According to ωB97X-D3(BJ), gaseous CoCl(NH2)⁺ (quintet, cation of: amidochlorocobalt) (remark: a ground state's spin is unsure) has a zero-point energy of 0.678 eV, a lowest harmonic wavenumber of 42 cm-1 and a highest harmonic wavenumber of 3544 cm-1.

At the ωB97X-D3(BJ) level, gaseous GaMe2(nPr) (name: dimethyl(propyl)gallium) shows a zero-point energy of 4.493 eV.

According to ωB97X-D3(BJ), gaseous TiCl2(OEt) (name: dichloro(ethoxo)titanium) has a zero-point energy of 1.994 eV.

According to ωB97X-D3(BJ), gaseous BBr3(SMe2)⁻ (doublet, in loosely held pieces, anion of: tribromo(dimethyl sulfide)boron) has a zero-point energy of 2.081 eV.

According to ωB97X-D3(BJ), gaseous TeBr(NH2)⁻ (doublet, anion of: amidobromotellurium) has a zero-point energy of 0.716 eV, a lowest harmonic wavenumber of 106 cm-1 and a highest harmonic wavenumber of 3603 cm-1.

According to ωB97X-D3(BJ), gaseous Sn(O)Me⁺ (singlet, rearranged, cation of: methyloxotin) has a zero-point energy of 1.127 eV, a lowest harmonic wavenumber of 101 cm-1 and a highest harmonic wavenumber of 3185 cm-1.

According to ωB97X-D3(BJ), gaseous InEt3⁻ (doublet, anion of: triethylindium) has a zero-point energy of 5.200 eV.

At the ωB97X-D3(BJ) level, gaseous c-C4H2F6⁺ (doublet, rearranged, cation of: 1,1,2,2,3,3-hexafluorocyclobutane) shows a zero-point energy of 1.718 eV.

According to ωB97X-D3(BJ), gaseous OsOCl4⁺ (doublet, cation of: tetrachlorooxoosmium) has a zero-point energy of 0.254 eV, a lowest harmonic wavenumber of 40 cm-1 and a highest harmonic wavenumber of 1143 cm-1.

At the ωB97X-D3(BJ) level, gaseous NbF5 (name: niobium pentafluoride) shows a zero-point energy of 0.313 eV, a lowest harmonic wavenumber of 96 cm-1 and a highest harmonic wavenumber of 749 cm-1.

According to ωB97X-D3(BJ), gaseous ZnCl2(SMe2)⁺ (doublet, in loosely held pieces, cation of: dichloro(dimethyl sulfide)zinc) has a zero-point energy of 2.152 eV.

According to ωB97X-D3(BJ), gaseous InMe(OSiMe3) (name: methyl(trimethylsiloxo)indium) has a zero-point energy of 4.086 eV.